Calculated properties

gaseous Al(SH)2⁻, singlet, anion of: bis(sulfanyl)aluminium
functional: ωB97X-D3(BJ)
q_Hirshfeld(Al): -0.21 e
q_Hirshfeld per SH ligand: -0.39 e

gaseous AlMe3(OMe2), name: (dimethyl ether)trimethylaluminium
functional: ωB97X-D3(BJ)
q_Hirshfeld(Al): 0.43 e
Hirshfeld charge on each CH3 ligand: -0.24 e
Hirshfeld charge on the dimethyl ether ligand: 0.30 e

gaseous AlH3(AsH3)⁺, doublet, cation of: (arsine)trihydridoaluminium
functional: ωB97X-D3(BJ)
q_Hirshfeld(Al): 0.53 e
Hirshfeld charge of the least positive terminal H on the central Al: -0.09 e
Hirshfeld charge of the most positive terminal H attached to the central Al: 0.01 e
Hirshfeld charge on the arsine ligand: 0.54 e
Hirshfeld spin population on the Al atom: 0.38
min ρ_spin(terminal H on central Al, Hirshfeld): 0.00

gaseous AlH3(PH3), name: trihydrido(phosphine)aluminium
functional: ωB97X-D3(BJ)
q_Hirshfeld(Al): 0.24 e
Hirshfeld charge q per single-atom H ligand on the central Al: -0.18 e
q_Hirshfeld(PH3): 0.30 e

gaseous AlH2(nPr)⁻, doublet, anion of: dihydrido(propyl)aluminium
functional: ωB97X-D3(BJ)
q_Hirshfeld(Al): -0.11 e
Hirshfeld charge q per single-atom H ligand on the central Al: -0.25 e
Hirshfeld charge on the propyl ligand: -0.40 e
Hirshfeld spin population on the Al atom: 0.81
Hirshfeld atomic spin population of each lone hydrogen atom on the central aluminum: 0.04
Hirshfeld spin population on the propyl ligand: 0.10

gaseous AlCl(OMe), name: chloro(methoxo)aluminium
functional: ωB97X-D3(BJ)
q_Hirshfeld(Al): 0.47 e
q_Hirshfeld(Cl): -0.23 e
total Hirshfeld charge of the OCH₃ ligand: -0.25 e
Hirshfeld spin population on the Al atom: 0.84
Hirshfeld spin population on the Cl atom: 0.10
Hirshfeld spin pop. on OMe: 0.06

gaseous Al(O2CH)2⁺, singlet, cation of: bis(formato)aluminium
functional: ωB97X-D3(BJ)
q_Hirshfeld(Al): 0.90 e
Hirshfeld charge on each formato ligand: 0.05 e

gaseous Al(NCO), name: (isocyanato)aluminium
functional: ωB97X-D3(BJ)
q_Hirshfeld(Al): 0.33 e
Hirshfeld charge on the isocyanato ligand: -0.33 e